Calculated properties

formula, space group, system, functional, remark, result
monoclinic ordered CdSnSb0.5P1.5, #5, "oxygen-on-phosphorus substitution (OP), crystallographic site 2b, atomic coordinates (0, 0.77, 0.5)", r2SCAN+rVV10 with HSE06 band edges, further charges may be stable, transition level above valence band (+1/-1) 0.45 eV; transition level below conduction band (+1/-1) 0.35 eV
rhombohedral CuGePS, #160, nitrogen-on-sulfur substitution (NS), r2SCAN with HSE06 band edges, -, transition level above valence band (0/-1) 0.05 eV; transition level below conduction band (0/-1) 0.59 eV
rhombohedral Ba6SrZrB6O18, #148, potassium-on-barium substitution (KBa), HSE06, further charges may be stable, transition level above valence band (0/-1) 0.72 eV; transition level below conduction band (0/-1) 5.16 eV
Y3ScO6, Ia-3, Mg on Y's site, HSE06, -, transition level above valence band (+1/-1) 1.13 eV; transition level below conduction band (+1/-1) 4.24 eV
orthorhombic AuLaBaTeSe2, #63, yttrium-on-barium substitution (YBa), HSE06, -, transition level above valence band (+1/-1) 1.38 eV; transition level below conduction band (+1/-1) 0.38 eV
tetragonal Al2GeSe, #122, boron-on-germanium substitution (BGe), r2SCAN with HSE06 band edges, -, transition level above valence band (0/-1) 0.05 eV; transition level below conduction band (0/-1) 1.76 eV
tetragonal GaMg2AgS4, #121, manganese-on-magnesium substitution (MnMg), DD-RSH-CAM, -, transition level above valence band (+1/0) 0.09 eV; transition level below conduction band (+1/0) 4.02 eV
chalcopyrite MgSiAs2, I-42d, Al on Si's site, HSE06, further charges may be stable, transition level above valence band (0/-1) 0.12 eV; transition level below conduction band (0/-1) 1.69 eV
orthorhombic ScCuSrS3, #63, "nitrogen-on-sulfur substitution (NS), multiplicity 4, Wyckoff letter c, fractional position 0, 0.93, 0.25", r2SCAN with HSE06 band edges, -, transition level above valence band (0/-1) 0.03 eV; transition level below conduction band (0/-1) 1.86 eV
triclinic In3AsSe6, #2, selenium antisite on the arsenic site (SeAs), DD-RSH-CAM, -, transition level above valence band (+1/0) 0.77 eV; transition level below conduction band (+1/0) 0.83 eV; transition level above valence band (0/-1) 1.05 eV; transition level below conduction band (0/-1) 0.55 eV
rhombohedral PtZnSr3O6, #167, oxygen vacancy (VO), HSE06, further charges may be stable, transition level above valence band (+2/+1) 0.33 eV; transition level below conduction band (+2/+1) 4.06 eV; transition level above valence band (+1/0) 1.30 eV; transition level below conduction band (+1/0) 3.09 eV
orthorhombic VBiCa2O6, #36, molybdenum-on-vanadium substitution (Mo_V), HSE06, -, transition level above valence band (+1/0) 2.88 eV; transition level below conduction band (+1/0) 1.32 eV; transition level above valence band (0/-1) 3.77 eV; transition level below conduction band (0/-1) 0.44 eV
orthorhombic Be2Te7Cl6, #58, "oxygen-on-chlorine substitution (OCl), site multiplicity 8, Wyckoff letter h, frac. coords 0.14 0.15 0.15", HSE06, -, transition level above valence band (+1/0) 0.31 eV; transition level below conduction band (+1/0) 1.49 eV; transition level above valence band (0/-1) 0.53 eV; transition level below conduction band (0/-1) 1.27 eV
tetragonal ordered ZnSn0.5Si0.5P2, #82, vanadium-on-tin substitution, r2SCAN with HSE06 band edges, -, transition level above valence band (+1/0) 0.07 eV; transition level below conduction band (+1/0) 1.88 eV; transition level above valence band (0/-1) 0.74 eV; transition level below conduction band (0/-1) 1.20 eV
triclinic ordered GeSe0.75S0.25, #2, "chromium-on-germanium substitution (CrGe), 2i site at (0.24, 0.62, 0.62)", r2SCAN+rVV10 with HSE06 band edges, -, transition level above valence band (+1/0) 0.24 eV; transition level below conduction band (+1/0) 1.21 eV; transition level above valence band (0/-1) 1.14 eV; transition level below conduction band (0/-1) 0.31 eV
tetragonal InBa2O3F, #129, "oxygen vacancy (VO), Wyck. 4f, x/a = 0.75, y/b = 0.25, z/c = 0.26", HSE06, further charges may be stable, transition level above valence band (+2/+1) 1.91 eV; transition level below conduction band (+2/+1) 1.71 eV; transition level above valence band (+1/0) 2.07 eV; transition level below conduction band (+1/0) 1.55 eV
triclinic ordered GeSe0.25S0.75, #2, fluorine-on-selenium substitution (FSe), HSE06, further charges may be stable, transition level above valence band (+1/-1) 1.16 eV; transition level below conduction band (+1/-1) 0.48 eV
Ag2ZnSiS4, Pmn21, Ag vacancy, DD-RSH-CAM, -, transition level above valence band (+1/-1) 0.49 eV; transition level below conduction band (+1/-1) 2.57 eV
monoclinic PrLiO2, #14, "nitrogen-on-oxygen substitution (NO), on the 4e position, fractional coordinates 0.41, 0.24, 0.98", HSE06, 4f levels left out, transition level above valence band (+3/+2) 0.77 eV; transition level below conduction band (+3/+2) 4.19 eV; transition level above valence band (+2/0) 1.42 eV; transition level below conduction band (+2/0) 3.54 eV; transition level above valence band (0/-1) 1.87 eV; transition level below conduction band (0/-1) 3.09 eV
monoclinic Ga2BaAs2, #14, "oxygen-on-arsenic substitution (OAs), on the 4e position, fractional coordinates 0.29, 0.11, 0.97", r2SCAN+rVV10 with HSE06 band edges, -, transition level above valence band (-1/-2) 1.48 eV; transition level below conduction band (-1/-2) 0.25 eV; transition level above valence band (-2/-3) 1.49 eV; transition level below conduction band (-2/-3) 0.24 eV
wurtzite GaN, P63mc, As on N's site next to interstitial N, r2SCAN, As_N–N_i(+3) has rearranged away from the named sites, transition level above valence band (+3/+1) 0.75 eV
tetragonal ordered Cd0.5Zn0.5Te, #122, tellurium antisite on the zinc site (TeZn), HSE06, further charges may be stable, transition level above valence band (+2/+1) 0.21 eV; transition level below conduction band (+2/+1) 1.67 eV; transition level above valence band (+1/0) 0.48 eV; transition level below conduction band (+1/0) 1.40 eV; transition level above valence band (0/-2) 1.48 eV; transition level below conduction band (0/-2) 0.40 eV
orthorhombic calcium hafnium sulfide, #62, "sulfur vacancy (VS), multiplicity 4, Wyckoff letter c, fractional position 0.47, 0.25, 0.62", HSE06, further charges may be stable, transition level above valence band (+2/+1) 2.22 eV; transition level below conduction band (+2/+1) 0.12 eV
cubic diamond (carbon), -, substitutional aluminum impurity paired with a carbon interstitial (Al_C–C_i), r2SCAN, the host may rearrange around Al_C–C_i(-3), transition level above valence band (-2/-3) 4.22 eV